According to PBEsol on r2SCAN+rVV10 geometries, a free-standing (100)-oriented anatase TiO2 film (I41/amd, 8 cation layers thick) (double-sided adsorption, 4 NH3 per side per (2×1) cell of 72 Å²) (remark: not checked against measurements; these methods wrongly put other TiO2 phases below rutile) has a total energy minus the energies of bulk rutile (P42/mnm) and isolated NH3 at 0 K of -45.5 meV per cation and a bulk transformation energy from rutile (P42/mnm) to the polymorph from which the slab was cut of -63.4 meV per cation.